| Crystal | Symmetry | Case | Theory | Calculated band-gap energy [eV] |
|---|---|---|---|---|
| VW5Mo6 | Immm | - | HISS | 0.00 |
| AuAg2 | Immm, #71 | (100) face, t_film = 5.7 Å | HSE06 | 0.00 |
| Cu2ZnSiSe3Te | Cm | - | r2SCAN | 0.68 |
| ScInGaAlAs4 | Pm, #6 | - | PBEsol | 0.58 |
| K2PdS2 | Cmc21, #36 | (010) face, t_film = 5.7 Å | HSE06 | 2.05 |
| CuAlF6 | R-3 | - | HSE06 | 3.65 |
| SrCu3Si2 | P63/mmc, #194 | (10-10) face, t_film = 10.4 Å | vdW-DF-cx | 0.00 |
| Ti2NbAl3 | P-3m1, #164 | (11-20) face, t_film = 4.5 Å | BEEF-vdW | 0.00 |